DFT results

rev-vdW-DF2 gives Ge<sub>2</sub>SSe [Pmn2<sub>1</sub>] a K<sub>0</sub> of 30 GPa.

GGA-PBEsol gives As substituting for Si (site 1 of 5) in Co2Ni2Si7Ge [Fmm2] (1 in 14) (remark: doubtful: it includes the strain energy of another functional's geometry) a substitutional energy of 0.9 eV.